Simulation summary

| Crystal | System | Theory | Remark | Result |
|---|---|---|---|---|
| amorphous SiO2 with 4.1 OH/nm² | reaction [C8H10O2Si]H* + RuO4 → [C8H10O2Si]ORuO2(OH)* at a full inhibitor layer of trimethoxy(phenyl)silane (bound by SiPh(OMe)3 + H* → SiC8H11O2* + CH4O; 2.1 per nm²), supercell area of 1.45 nm² | HSE06-D3(BJ)//r²SCAN+rVV10 | not checked against measurements; its electronic state is in doubt; one patch of a glass that a learned potential made; the slab has a lower form | transition-state energy (relative to the separated reactants) 0.27 eV; activation barrier (from the adsorbed state) 0.82 eV |
| bare Ru(0001) slab | reaction Hf(NMe2)4 → Hf(NMe2)3* + NMe2* (Hf(NMe2)4 = tetrakis(dimethylamido)hafnium) at a full inhibitor layer of pivalic acid (bound by tBuCOOH → C5H9O2* + ½ H2; 3.8 per nm²), supercell area of 1.57 nm² | r²SCAN+rVV10 | not checked against measurements; from a constrained structure, not a true saddle | transition-state energy (relative to the separated reactants) 4.76 eV; activation barrier (from the adsorbed state) 5.45 eV; shift of the transition-state energy by the inhibitor (inhibited less uninhibited surface, each at its best site) 7.96 eV |
| amorphous Si3N4 surface with 4.3 NH2 nm⁻² and 4.3 NH nm⁻² | reaction N-H* + RuCp2 → N-Ru(C5H5)* + CpH (RuCp2 = bis(cyclopentadienyl)ruthenium) at a full inhibitor layer of acetylacetone (enol) (bound by Hacac + NH2* → C5H7O2* + NH3; 3.4 per nm²), less one molecule per cell,, supercell area of 1.16 nm² | r²SCAN+rVV10 | not checked against measurements; its edge-sharing tetrahedra may be unusually reactive; one patch of a glass that a learned potential made; the slab has a lower form | transition-state energy (relative to the separated reactants) 2.95 eV; activation barrier (from the adsorbed state) 3.69 eV; shift of the transition-state energy by the inhibitor (inhibited less uninhibited surface, each at its best site) 1.19 eV; reaction energy (from the separated reactants to the adsorbed products) 2.36 eV; reaction energy (from the separated reactants to the separated products) 2.69 eV |
| amorphous HfO2 with 6.7 OH/nm² | reaction [C2H3O2]* + HfCp2Cl2 → Cl* + [C2H3O2]Hf(C5H5)2Cl* (HfCp2Cl2 = dichlorobis(cyclopentadienyl)hafnium) at a full inhibitor layer of acetic acid (bound by AcOH + OH* → C2H3O2* + H2O; 6.7 per nm²), supercell area of 1.19 nm² | optB88-vdW//r²SCAN+rVV10 | not checked against measurements; a higher saddle may lie on the way; an unconfirmed saddle; one patch of a glass that a learned potential made | transition-state energy (relative to the separated reactants) 0.19 eV; activation barrier (from the adsorbed state) 1.33 eV |
| bare W(110) slab | reaction Ru(tmm)(CO)3 → C7H5O3Ru* + H* (by C-H scission; Ru(tmm)(CO)3 = tricarbonyl(trimethylenemethane)ruthenium) at a full inhibitor layer of butanal (bound by butanal → C4H7O* + ½ H2; 4.0 per nm²), less one molecule per cell,, supercell area of 1.48 nm² | r²SCAN+rVV10 | not checked against measurements; the inhibitors move aside, over an unknown barrier; the top may be a constrained point on the way into the layer | transition-state energy (relative to the separated reactants) 0.37 eV; shift of the transition-state energy by the inhibitor (inhibited less uninhibited surface, each at its best site) 6.15 eV |